| crystal | space group | system | method | remark | result |
|---|---|---|---|---|---|
| Cd2ZnS2Se | R3 | neutral sulfur-site vacancy (V(S)) (next to 2 Cd and 2 Zn), 48-atom cell | r2SCAN | - | average outward movement of the atoms coordinating the defect site 0.029 Å; maximum change in position of a host atom 0.706 Å |
| LaAu4Ga3 | P4/mmm | neutral gallium antisite on the gold site (Ga(Au)), 32-atom cell | PBEsol | - | near-Fermi-level density of states (DOS, window half-width ≈ 0.4 eV) 0.430 states/eV per atom |
| GaNbO4 | I-4 | Mg substituting for Ga, 1 in 4 | vdW-DF-cx | - | total spin magnetic moment of the cell 1 μB; largest single-site spin moment (m_max) 0.120 μB |
| SnPt3S8 | - | ultrathin sheet | r2SCAN | - | ionisation energy 6.47 eV |
| Au6CuAgSn6 | R3 | - | PET-OMat-S (machine-learned potential) | - | incompressibility 56 GPa |
| SrMgIrGe2 | I-4m2 | Pb substituting for Ge, 1 in 10 | PET-OMAD-S (machine-learned potential) | - | substitution energy 1.07 eV |
| Ag2In | - | film, in (001) orientation,, about 12 Å thick ({0001} on the underlying hexagonal axes), with Au for the outermost In | PBEsol | - | average nearest-neighbor distance 2.873 Å; geometric thickness (center to center of the outermost atoms) 9.539 Å; first-neighbor distance from a substitutional site to the film's host atoms 2.831 Å |
| CaCuIn2 | Cmcm | - | r2SCAN | - | heat of formation -0.40 eV atom⁻¹ |
| TaAs2 | I4/mmm | (110) surface, 9.6 Å film | PBEsol | - | surface energy per unit area 0.84 J m⁻² |
| D019 trinickel aluminide(10-10) slab | - | 8.7 Å film | LDA | doubtful | surface energy per unit area 2.38 J m⁻² |
| Y3CTe | Cmcm | titanium substituting for yttrium (Ti(Y)) (14-fold site), 1 in 18 | v2-sregTM | - | near-Fermi-level density of states (DOS, window half-width ≈ 0.4 eV) 0.723 states/eV per atom |
| Au3Sb2(010) slab | Ibam | 22.7 Å film | r2SCAN | - | average nearest-neighbor distance 2.754 Å; extent of the slab's atomic coordinates along the surface normal 20.39 Å; shortest nearest-neighbor distance 2.681 Å |
| HfNbS2Te2 | P2/m | - | LDA | - | near-Fermi-level density of states (DOS, window half-width ≈ 0.2 eV) 0.544 states/eV per atom |
| ZrIn2Ga | I4/mmm | neutral Zr-on-In antisite, 36-atom cell | r2SCAN | - | average outward movement of the atoms coordinating the defect site -0.015 Å; maximum change in position of a host atom 0.087 Å |
| TiNi3(100) slab | I4/mmm | 5.3 Å film | r2SCAN | - | near-Fermi-level density of states (DOS, window half-width ≈ 0.2 eV) 0.990 states/eV per atom |
| MnPbTeO6 | P312 | neutral oxygen-site vacancy (V(O)), 27-atom cell, from the pure elements | HSE06 | not the ground state; doubtful: it includes the strain energy of another functional's geometry | E_form 2.74 eV |